DFT results

Q: What does mBEEF give for HfBa2Se4 (I4/mmm) (biaxially strained by +1.5% in the (001) plane, cell otherwise fixed)?
A: The calculated lowest direct band-gap energy E_dir is 1.157 eV.